| formula | symmetry | case | method | remark | result |
|---|---|---|---|---|---|
| Al substituting for Ti in a TiN(111)/monoclinic HfO2(001)/TiN(111) stack | - | on a site coordinated to 1 Hf + 3 N + 1 O in the electrode plane adjoining interface 1, at an areal concentration of 6.3×10¹³ cm⁻² | HSE06 | one site in one model | Bader effective charge of the Al atom (negative = electrons gained) 1.32 e |
| fluorinated α-phase Al2O3(0001) with 10.2 F per square nanometre | - | top Al atom (originally bonded to 3 F and 3 O) carrying 2 CH3 (the surface has 2 F fewer), rebuilt surface structure, A_cell = 1.37 nm² | r2SCAN+rVV10 | a state may be metastable; the starting site has a lower form; the surface has many rebuilt forms, and lower ones may exist | Bader net atomic charge (NAC) of Al 2.47 e; Σq_Bader over the ligands -1.48 e; outward atomic displacement of Al 0.46 Å; bond length from the Al atom to its nearest bonded surface atom 1.84 Å; remaining surface coordination of the Al atom, ligands excluded 2 |
| Al on Ti's site in a stack of orthorhombic Hf0.5Zr0.5O2 between TiN(111) electrodes with 5.6 more O per nm² | - | in the electrode's outer plane at interface 1, at a site bonded to 3 N + 3 O, 6.3×10¹³ per cm² | LAK | one site in one model | Bader effective charge of the Al atom (negative = electrons gained) 2.56 e |
| alpha-germanium telluride | - | Al at an interstitial site (Al_i) | r2SCAN+rVV10 | this charge state isn't settled | Bader charge of the Al atom in charge state +3 1.89 e; Bader charge of the Al atom in charge state +1 1.88 e |
| rutile MgF2 | P42/mnm | interstitial Al | r²SCAN | - | Bader charge of the Al atom in charge state +3 2.64 e; Bader charge of the Al atom in charge state +1 1.28 e |
| rhombohedral ZnInGaO4 (indium gallium zinc oxide) | R3m | Al-for-Ga substitution (Al_Ga) | r²SCAN | - | Bader charge of the Al atom in charge state 0 2.59 e |
| amorphous AlOF | - | top Al atom (originally bonded to 4 F and 2 O) carrying 2 PMe3, in a rebuilt form of the surface, 1.39 nm² cell | r2SCAN+rVV10 | a state may be metastable; one site of one small amorphous model | Bader net atomic charge (NAC) of Al 2.52 e; Σq_Bader over the ligands 0.19 e; outward atomic displacement of Al 1.78 Å; bond length from the Al atom to its nearest bonded surface atom 1.82 Å; remaining surface coordination of the Al atom, ligands excluded 4 |
| 2H-tungsten diselenide | P63/mmc | Al at an interstitial site (Al_i) | r2SCAN+rVV10 | this charge state isn't settled | Bader charge of the Al atom in charge state +3 2.20 e |
| Al substituting for N in a TiN(001)/monoclinic ZrO2(010)/TiN(001) stack | - | z = 2.4 Å from the electrode's outer plane, interface 1, 5 Ti coordination, 9.2×10¹³ cm⁻² | LAK | one site in one model; the defect moves or rebonds away from this site; includes another atom's leaving its site | Bader effective charge of the Al atom (negative = electrons gained) 2.54 e |